First-principles data

ScIr₃B (space group #221), relaxed using the r2SCAN functional by r2SCAN+SOC + Boltzmann transport with a constant relaxation time (remark: the same calculation in r2SCAN missed its lab check on Hall coefficients for a constant mean free path) → ordinary weak-field Hall coefficient at 295 K (negative if electron-like) 0.261 ×10⁻¹⁰ m³/C